DFT results

Ga dangling bond (backed by two As and one O) with added OH near the interface of Al2O3 on Ga-terminated GaAs(001), 0.7 Å inside GaAs from interface 1, the cation-terminated top GaAs (001) surface capped by Al₂O₃
functional: HISS
remark: one site in one model; the site was built around H, so may be tight; a lower structure may be missing; the passivant also bonds to other atoms; its depth differs with its charge; not checked against measurements
energy released on binding a free OH radical (positive if bound), charge 0 throughout: 4.94 eV
binding energy (bound if positive) w.r.t. the free OH radical, p-type limit with EF at the VBM of GaAs: 3.54 eV
OH-radical binding energy, positive if bound, Fermi level at the gap center of GaAs: 4.35 eV
binding energy of OH (positive for bound) referenced to the free OH radical, EF at the conduction-band minimum of GaAs: 4.58 eV

C dangling bond (backed by three Si, a C adatom over a second-layer C) with added OH near the interface of SiO2 on the polar faces of 4H-SiC, d = 0.4 Å into a-SiO₂ from interface 1, 4H-SiC(0001) Si face / a-SiO₂
functional: DFT-r2SCAN
remark: one site in one model; the site was built around H, so may be tight; a lower structure may be missing; the defect moves or rebonds away from this site; its depth differs with its charge; not checked against measurements
energy released on binding a free OH radical (positive if bound), charge +1 throughout: 2.46 eV
binding energy (positive if bound) relative to a free OH radical (Fermi level at the VBM of 4H-SiC): 2.94 eV

In dangling bond (backed by two P and one O) with added OH near the interface of Al2O3 on In-terminated InP(001), 0.4 Å inside InP from interface 1, the cation-terminated top InP (001) surface capped by Al₂O₃
functional: HISS
remark: one site in one model; the site was built around H, so may be tight; a lower structure may be missing; the passivant also bonds to other atoms; not checked against measurements
energy released on binding a free OH radical (positive if bound), charge 0 throughout: 4.04 eV
binding energy of OH (positive for bound) referenced to the free OH radical, EF at the conduction-band minimum of InP: 4.04 eV